First-principles data

formula	system	functional	remark	result
clean C54-TiSi2(001) surface	reaction AcOH → OAc* + H* (by O-H scission, with further changes of bonds; AcOH = acetic acid), surface cell area 1.57 nm²	r²SCAN+rVV10	not checked against measurements; other bonds change too; the slab has a lower form	energy change of reaction from isolated reactants to adsorbed products -2.71 eV
the reaction SiH4* → SiH3* + H* on Mo(110) precovered with 6.2 Br per nm²	1.12 nm² cell	r²SCAN+rVV10//rev-vdW-DF2	not checked against measurements; an adsorbed state may be short-lived; it may split as it lands	reaction energy at infinite separation of the adsorbed species -0.83 eV
breakdown of Al(CH2CHCH2)I2 already adsorbed on Al/Co-terminated CoAl(110) into AlI2* and CH2CHCH2*	-	RPBE//rev-vdW-DF2	this method puts whole depositions too far uphill; an adsorbate has partly split; close to its periodic image, so may depend on the cell's size; a bond is so stretched that an adsorbate may be little more than its pieces	reaction energy at infinite separation of the adsorbed species -0.94 eV
the reaction Ru(C6H6)(chd)* → Ru(cyclo[CCHCHCHCHCH])(chd)* + H* on Ru(0001) precovered with 2.5 CN per nm²	1.59 nm² cell, chd: 1,3-cyclohexadiene	r²SCAN+rVV10//rev-vdW-DF2	this method puts whole depositions too far uphill	reaction energy at infinite separation of the adsorbed species -2.88 eV
surface reaction RhF_ad → Rh_ad + F_ad on Si/Rh(111) (Si precoverage 15.9 atoms nm⁻²)	supercell area of 1.01 nm²	rev-vdW-DF2	this method puts whole depositions too far uphill	reaction energy at infinite separation of the adsorbed species -0.66 eV
reaction Al(CH2CHCH2)(N(CH3)2)2* → Al(N(CH3)2)2* + CH2CHCH2* on Al/Rh-terminated RhAl(110)	-	r²SCAN+rVV10//rev-vdW-DF2	this method puts whole depositions too far uphill	reaction energy at infinite separation of the adsorbed species -0.42 eV
reaction CH2C(O)CHC(CH2)O* + O* → CH2C(O)CHC(CH)O* + OH* on the Co(0001) surface	-	optB88-vdW//rev-vdW-DF2	not checked against measurements	reaction energy at infinite separation of the adsorbed species 0.56 eV
loss of one F atom from adsorbed SiH2F2 to the surface, forming SiH2F* and F*, on Si-terminated NiSi2(111)	-	optB88-vdW//rev-vdW-DF2	not checked against measurements	reaction energy at infinite separation of the adsorbed species -0.57 eV
the reaction HCl* → Cl* + H* on Si-terminated MnP-type RhSi(011) (axes b < a < c)	-	r²SCAN+rVV10//rev-vdW-DF2	not checked against measurements	reaction energy at infinite separation of the adsorbed species -1.46 eV
otherwise H-covered Si(001)-2×1	reaction SiH2Cl* + H* → SiH2* + HCl(g) (elimination from an adsorbed fragment; the group's Cl leaves with the other site's H, and its Si atom bonds to that site) at neighbouring atoms of two dimers in one row (Si-SiH2Cl and Si-H), 2.36 nm² cell	RPBE//r²SCAN+rVV10	not checked against measurements	ΔE to the non-interacting products (reaction energy) 1.69 eV; E_rxn, adsorbed final state, no desorption 1.80 eV; desorption energy of the gas-phase product -0.11 eV
W(110) (clean surface)	reaction HfI4 → HfI3* + I* at a full inhibitor layer of acetylacetone (enol) (bound by Hacac → C5H7O2* + ½ H2; 2.7 per nm²), surface cell area 1.48 nm²	optB88-vdW//r²SCAN+rVV10	not checked against measurements	energy change of reaction from isolated reactants to adsorbed products 0.56 eV
non-crystalline SiO2 with 4.1 surface OH groups per square nanometer	reaction O-H* + MoOCl4 → O-MoOCl3* + HCl, surface cell area 1.45 nm²	HSE06-D3(BJ)//r²SCAN+rVV10	not checked against measurements; one patch of a glass that a learned potential made; the slab has a lower form	energy change of reaction from isolated reactants to adsorbed products -0.46 eV; reaction energy to the fully separated products, referenced to the separated reactants -0.04 eV; reaction energy from the separated reactants to the separated products, with the surface annealed -0.54 eV; E_des of the gaseous product 0.42 eV
non-crystalline HfO2 with 6.7 surface OH groups per square nanometer	reaction APTES → C9H22NO3Si* + H* (by N-H scission; APTES = (3-aminopropyl)triethoxysilane), surface cell area 1.19 nm²	rev-vdW-DF2//r²SCAN+rVV10	not checked against measurements; one patch of a glass that a learned potential made	reaction energy from the separated reactants to the adsorbed products, with the surface annealed -0.87 eV
otherwise clean Si(001)-2×1 with one C atom at the nearest like top-layer site not bonded to the site	reaction SiH2* → SiH* + H* (decomposition of an adsorbed fragment; the group's H moves to a surface Si atom that is bonded to its site) bridging neighbouring atoms of two dimers in one row (Si and Si), 2.36 nm² supercell	r²SCAN+rVV10	not checked against measurements	E_rxn to the product, at the best site located -0.50 eV
amorphous Si3N4 film surface with NH2 and NH site densities of 4.3 and 4.3 nm⁻², respectively	reaction N-H* + HfCp(NMe2)3 → N-Hf(C5H5)(NMe2)2* + HNMe2 (HfCp(NMe2)3 = (cyclopentadienyl)tris(dimethylamido)hafnium) at a full inhibitor layer of acetic acid (bound by AcOH + NH2* → C2H3O2* + NH3; 4.3 per nm²), surface cell area 1.16 nm²	optB88-vdW//r²SCAN+rVV10	not checked against measurements; its edge-sharing tetrahedra may be unusually reactive; one patch of a glass that a learned potential made; the slab has a lower form	reaction energy to the fully separated products, referenced to the separated reactants 0.25 eV